Compound & Space group & System & Theory & Result \\
\hline
Ta2NbWS8 & P3m1, No. 156 & vanadium atom occupying a Ta lattice site (site 2 of 2), 1 out of 6 & rVV10 & lattice constant a 3.319 Å; lattice constant c 24.67 Å; mean distance from the doped site to its 6 nearest neighbours 2.436 Å; change in volume per atom -0.569 % \\
Y3Pd3Zn2Cd & Amm2, No. 38 & - & HSE06 & computed band gap 0.00 eV \\
NbNi2Al & P4/mmm, No. 123 & Au_Ni center, Au doping level: 5% & HSEsol & density of states within about 0.4 eV of the Fermi level 0.480 states/eV per atom \\
(111) Nb2Ru6B surface & Fm-3m, No. 225 & thickness t = 18.2 Å & BEEF-vdW & work function 5.14 eV \\